MgPb2ZnTe4 [R3m] by DFT-LDA -> average electron effective mass 0.41 m_e
MgPb₂S₂Se [I4/mmm, #139] by GGA-PBEsol -> volume per atom 24.1 Å³ per atom